compound & space group & method & result \\
\hline
Cu2 Pd3 Zn1 & P4/mmm & r2SCAN meta-GGA & unscreened plasma energy of free electrons 5.83 eV; least unscreened plasma energy over polarisations 5.75 eV; plasmonic quality −ε1/ε2 at 633 nm 0.48; sunlight absorbed by an opaque piece 36 %; daylight through a 10 nm film 26 %; width of hyperbolic range 0.00 eV \\
La2AgAu3 & Fmmm & r2SCAN meta-GGA & unscreened plasma energy of free electrons 4.49 eV; least unscreened plasma energy over polarisations 3.74 eV; lowest plasmon 11.06 eV; plasmonic quality −ε1/ε2 at 633 nm 1.0; sunlight absorbed by an opaque piece 36 %; daylight through a 10 nm film 44 % \\
Al2 Cu1 Pd1 & Fm-3m & r2SCAN meta-GGA & unscreened plasma energy of free electrons 7.66 eV; lowest plasmon 16.62 eV; sunlight absorbed by an opaque piece 34 %; daylight through a 10 nm film 21 %; mean interband ε2 from 800 to 2500 nm 2.4 \\
Au1 Cu2 Zn2 & P4/mbm & r2SCAN meta-GGA & unscreened plasma energy of free electrons 6.75 eV; least unscreened plasma energy over polarisations 6.54 eV; lowest plasmon 11.53 eV; plasmonic quality −ε1/ε2 at 633 nm 0.18; sunlight absorbed by an opaque piece 29 %; daylight through a 10 nm film 18 % \\